DFT results

| Crystal | Case | Theory | Remark | Initial-state O 1s binding-energy shift (relative to its element's mean in the defect-free film) [eV] | Initial-state O 1s binding-energy shift (relative to the same atom without the defect) [eV] |
|---|---|---|---|---|---|
| a-InGaZnO4 | O atom (bonded to 1 In, 1 Ga and 1 Zn; 2.73 Å from the defect) at an O vacancy (charge +2; the missing O was bonded to 2 In and 1 Zn; nearest metals In at 2.0 Å, In at 2.1 Å, Zn at 2.8 Å, Zn at 3.5 Å and Ga at 3.6 Å) | r²SCAN | not checked against measurements; a learned potential made the glass; includes a lasting rearrangement of the glass; without the cell's charged background, about 0.2 eV higher per unit of positive charge; with the core hole its sign may differ | -0.57 | 0.38 |